Computed values

formula, space group, system, theory, remark, result
BaRuPtO6(11-20) surface, #149, film thickness 5.3 Å, HSE06, -, CBM depth below vacuum 5.14 eV
SrCaSn6, #166, -, r2SCAN, -, electronic DOS in a window of about ±0.4 eV centered on the Fermi energy 0.407 states/eV per atom
Rb2CuTaS4, #70, "Ta(Cu)[0], relative to the pure elements, supercell of 32 atoms", LDA, doubtful: it includes the strain energy of another functional's geometry, defect formation enthalpy ΔHf 0.60 eV
D019 WIr3, P63/mmc, "Ag substituting for Ir, 1 in 18", HSE06, -, substitution energy 2.59 eV
β-dinickel diphosphate, -, "Va(O)[0] (site 2 of 3), relative to the pure elements, supercell of 33 atoms", r2SCAN, not the ground state, defect formation enthalpy ΔHf 4.67 eV
HfNbTi3C5(110) surface, #107, film thickness 8.8 Å, mBEEF, -, WF 4.07 eV
Sc3Zn2In, #123, "Mg(In), doped with 11.1% magnesium", PBEsol, -, electronic DOS in a window of about ±0.4 eV centered on the Fermi energy 0.761 states/eV per atom
ZrNbRuC, #187, "Ti(Nb), 1-in-8 replacement", optB88-vdW, -, electronic DOS in a window of about ±0.4 eV centered on the Fermi energy 0.619 states/eV per atom
Co4Ni, C2/m, -, MS0, -, net magnetization 1.56 Bohr magnetons per atom
Rb2CoI4, P21/m, "neutral I vacancy (site 1 of 3), 28-atom cell", PBEsol, -, total magnetization of the cell 11 Bohr magnetons; largest atomic spin magnetic moment 2.222 Bohr magnetons
Ca3YPt4, #139, "Va(Y)[0], supercell of 32 atoms", r2SCAN+SOC, -, electronic DOS in a window of about ±0.4 eV centered on the Fermi energy 0.295 states/eV per atom
CaMgAu2(110) surface, #123, film thickness 7.2 Å, r2SCAN, -, ⟨dNN⟩ 2.847 Å; distance between the top and bottom atomic planes of the slab 5.315 Å; minimum nearest-neighbour distance 2.735 Å